Simulation summary

Q: What does G0W0 from r²SCAN give for RbAuCl2 (No. 140) (start: r²SCAN)?
A: The smallest vertical quasi-particle gap at the G₀W₀ level with an r²SCAN reference is 5.84 eV and the direct QP gap minus fundamental QP gap (G_0W_0 from r2SCAN) is 0.76 eV.

Task: estimate the DFT (PBE) result for BiCdSe2Br (No. 62).
Answer: crystal density 6.47 g/cm^3, energy above the convex hull of competing phases 38 meV atom⁻¹ and crystal binding energy relative to isolated atoms 2.54 eV per atom